First-principles data

[CHGNet 0.3.0 (machine-learned potential)] LiBC (#194), +0.5% uniaxial deformation along [1-100]: strain-induced change in total energy = 0.228 meV/atom, longitudinal stress in uniaxial tension (+) or compression (−) = 1.827 GPa
[PET-OMAD-S (machine-learned potential)] rock-salt NaBr (#225), under an applied pressure of 6 GPa: incompressibility = 51 GPa [measured: NaBr (Fm-3m) at ambient pressure: bulk modulus 19.4 GPa (single crystal, 298 K, from single-crystal elastic constants)]